compound & system & theory & remark & principal ¹⁷⁵Lu hyperfine coupling smallest in magnitude [MHz] & principal ¹⁷⁵Lu hyperfine value (middle in size) [MHz] & principal ¹⁷⁵Lu hyperfine value (largest in size) [MHz] \\
\hline
m-hafnium dioxide & Ta_Hf-Lu_Hf pair, charge -1, spin 1/2, about C1 symmetry, nucleus: Lu with 7 O at 2.15 to 2.35 Å, part of the defect, 3.3 Å from the atom with the most spin & HSE06 hybrid DFT & the isotropic part lacks core polarization & 11.9 & 12.6 & 14.3 \\